Calculated properties

1. PbSbAsO$_{6}$ (space group P$\bar{3}$1c, No. 163): LDA (remark: doubtful: it includes the strain energy of another functional's geometry) energy of mixing from PbAs2O6 and PbSb2O6 in the P-31m structure 12.15 meV/atom